crystal  space group  system  theory  integrated spin density summed over all C sites [electrons]  integrated spin density summed over all Mn sites [electrons]  integrated spin density summed over all Si sites [electrons]
4H-SiC  P6₃mc  Mn replacing Si, 4H polytype, charge -2, spin 5/2, on the hexagonal site of Si, about C3v symmetry  hybrid DFT (HSE06)  0.32  4.36  0.32